Calculated properties

Ti2IrRhCo2Al2 (space group P-4m2), neutral Al-on-Co antisite (site 1 of 2), 32-atom cell, from the pure elements | MACE-MPA-0 (machine-learned potential) | ΔE_f 0.8 eV
A15 Mo₃Pt, tungsten atom occupying a molybdenum lattice site, substituted fraction x = 1/24 | BLYP | DOS within ~0.4 eV of E_F 1.016 states/eV per atom
Zn2Sn2PAs3 (space group C2), Si substituting for P, 1 in 4 | r2SCAN | a 13.08 angstrom | b-axis length 5.810 angstrom | unit-cell parameter c 5.796 angstrom | average distance from the impurity site to the 4 nearest atoms 2.479 angstrom | ΔV_atom/V_atom 0.315 %
V₂Si₂O₇ (space group C2/m, no. 12), boron atom occupying a silicon lattice site, substituted fraction x = 1/6 | GAM | total spin magnetic moment of the cell 11 Bohr magnetons | largest atomic spin magnetic moment 1.910 Bohr magnetons
MnCo₂Al₃(110) surface (space group P4/mmm, no. 123), slab thickness = 6.0 Å | PBEsol | DOS within ~0.2 eV of E_F 0.791 states/eV per atom | spin polarization near the Fermi level -19.87 % | largest atomic spin magnetic moment 2.960 Bohr magnetons
cinnabar-type CdTe (space group P3121) | LDA | calculated E_LUMO − E_HOMO 0.078 eV
Co₂NiGa₃(110) surface (space group P4/mmm, no. 123), slab thickness = 3.9 Å | r2SCAN | DOS within ~0.2 eV of E_F 0.334 states/eV per atom | spin polarization near the Fermi level 12.44 % | largest atomic spin magnetic moment 1.746 Bohr magnetons
Rb2PdBr4Cl2 (space group I4/mmm), (101) surface, 11.8 Å film | HSE06 | surface energy γ 0.1 J/m2
Pd2NiTe4 (space group C2/m) | PBEsol | elastic-constant Debye temperature T_D 223.3 K
BiSb₃P₄S₄ (space group P1, no. 1) | MACE-MPA-0+D3(BJ) (machine-learned potential) (remark: doubtful: it relaxed to a cell whose proportions differ from the given one's by over 8%) | B_0 23 GPa
WSSe (space group Pmma, no. 51), isolated sheet, number of layers: 4 | HSE12s | E_vac − E_VBM 5.4 eV
Hf6PdIn2 (space group P-62m) | r2SCAN+SOC | DOS within ~0.4 eV of E_F 0.853 states/eV per atom